DFT results

Calculations on Li₂CoSiO₄ [I4̄2m] with HSE06 yield a HSE06 band gap of 4.59 eV.